Calculated properties

In<sub>6</sub>AgBa (space group P4/mmm) / r2SCAN meta-GGA / average volume per atom 27.8 Å^3/atom
NbScGd<sub>2</sub>O<sub>7</sub> (space group Imma) / r2SCAN meta-GGA / theoretical density 6.62 g cm⁻³ / energy above the convex hull of competing phases 26 meV/atom / cohesive energy (E<sub>coh</sub>) 7.05 eV/atom
Zr<sub>3</sub>Sc<sub>5</sub>N<sub>8</sub> (space group R-3m), element: N / r2SCAN, harmonic / one-dimensional root-mean-square displacement of nitrogen at 298 K from r2SCAN 0.06 Å
KNaS (space group Pnma) / r2SCAN+rVV10 / modulus of rigidity (G) 18 GPa / modulus of elasticity 44 GPa
SnV2O6 (space group P42/mnm) / r2SCAN meta-GGA / B<sub>0</sub> 242 GPa
InSr<sub>2</sub>F<sub>7</sub> (space group P2<sub>1</sub>/c), (130) face / r2SCAN meta-GGA / surface energy γ 0.53 J/m2
Y<sub>3</sub>S<sub>4</sub> (space group C2/m) / r2SCAN+rVV10 / average volume per atom 23.6 Å^3/atom
CdBeGe<sub>2</sub>As<sub>4</sub> (space group I-4) / HSE06 hybrid DFT / computed bandgap energy 1.02 eV